DFT results

Compound & Case & Method & Remark & Result \\
\hline
InP (space group F-43m) doped with Cd to 1.2×10²¹ cm⁻³ (6.25% substitution of In) & neutral dopant repeated periodically, cell clamped at the dopant-free r2SCAN+rVV10 lattice, SO coupling ignored & LAK on r²SCAN geometries & the same calculation in HSE06 missed its lab check & blue shift of the absorption edge 0.412 eV; hole Drude effective mass 0.584 mₑ; ωp (unscreened) 1.70 eV \\
β-Ga2O3 (space group C2/m) doped with 3.2×10²¹ cm⁻³ Zr (8.33% substitution on the Ga sublattice) & uncharged dopants in a regular array, each next to 6 oxygen atoms, r2SCAN lattice as before doping, SOC ignored & LAK on r²SCAN geometries & the same calculation in HSE06 missed its lab check & Moss–Burstein shift from rigid-band filling of the pure host to the same electron concentration 1.893 eV; Drude effective mass of the dopant-free host with as many conduction electrons, modelled with rigid bands 0.587 mₑ; unscreened plasmon energy of the undoped host at matched electron density in the rigid-band approximation (RBA) 2.73 eV \\